DFT results

| compound | space group | theory | isochoric specific heat at 298 K [J/(g K)] |
|---|---|---|---|
| silver copper indium sulfide AgCuIn2S4 | I-4, no. 82 | r²SCAN | 0.348 |
| Ba2ZnGeO | P2_1/m, no. 11 | r2SCAN+rVV10 | 0.277 |
| BiSnSbO6 | P-31c | r²SCAN | 0.315 |
| zinc indium telluride Zn3In2Te6 | R3, no. 146 | r2SCAN+rVV10 | 0.223 |